Calculated properties

According to r2SCAN+rVV10, the reaction Si-O + H2O → Si-OH + H-O of one molecule with one Si-O bond in OSG (SiCOH) with two methyl groups per three Si atoms (modeled as Si₂₇C₁₈O₄₅H₅₄) (IS, molecule beside a single 1.61 Å bond chosen for low ETS, 4 O around the attacked Si and 2 Si around the leaving O, whose other bond lies at 133° to this one) (remark: the glass is a bond-switching model) has a distance between the attacked Si and the leaving O of 1.61 angstrom, a distance of the molecule's oxygen atom from the attacked silicon atom of 3.18 angstrom, a distance between the attacking molecule's oxygen and the transferring hydrogen of 0.97 angstrom and a distance of the transferred hydrogen atom from the leaving oxygen atom of 2.96 angstrom.
At the r2SCAN+rVV10 level, the reaction Si-O + CH3OH → Si-OCH3 + H-O of one molecule with one Si-O bond in SiO₂ glass (IS, molecule beside a single 1.64 Å bond chosen for low ETS, 4 O around the attacked Si and 2 Si around the leaving O, whose other bond lies at 128° to this one) (remark: a learned potential made the glass) shows a distance between the attacked Si and the leaving O of 1.64 angstrom, a distance of the molecule's oxygen atom from the attacked silicon atom of 4.28 angstrom, a distance between the attacking molecule's oxygen and the transferring hydrogen of 0.97 angstrom and a distance of the transferred hydrogen atom from the leaving oxygen atom of 3.74 angstrom.
According to r2SCAN+rVV10, the reaction Si-O + NH3 → Si-NH2 + H-O of one molecule with one Si-O bond in amorphous Al2SiO5 (at one 1.66 Å bond picked as typical, with the attacked Si bonded to 4 O, and the leaving O to 1 Si and 2 Al at angles of 106° and 116° to the bond, in the product) (remark: a learned potential made the glass; other bonds change too; the attacked bond doesn't fully break) has a distance between the attacked Si and the leaving O of 1.74 angstrom, a distance of the molecule's nitrogen atom from the attacked silicon atom of 1.86 angstrom, a distance between the attacking molecule's nitrogen and the transferring hydrogen of 2.37 angstrom and a distance of the transferred hydrogen atom from the leaving oxygen atom of 0.99 angstrom.